According to hybrid DFT (HSE06), PtPd2Te6 [R-3] (remark: doubtful: it includes the strain energy of another functional's geometry) has a formation enthalpy of -0.43 eV atom⁻¹. At the hybrid DFT (HSE06) level, Zn8AgSe9 [P1] (close pair) shows a theoretical largest energy gap near the Fermi level of 1.920 eV and a theoretical HOMO-LUMO energy gap ΔEHL of 0.000 eV. At the DFT-PBEsol level, monoclinic Sc₆Zn₆SnSi₂ [No. 12] shows an optical reflectance for 589 nm light of 50.50 %, a 589 nm refractive index of 3.106, an imaginary part of the refractive index at 589 nm of 2.871, a 193 nm refractive index of 1.220 and an imaginary part of the refractive index at 193 nm of 2.377. At the DFT (r2SCAN) level, neutral antisite Pd on the Au sublattice (PdAu) in tetragonal Pd₂AuZn₃ [No. 123] (24 atoms per supercell) shows a density of states within about 0.4 eV of the Fermi energy of 0.290 states/eV per atom.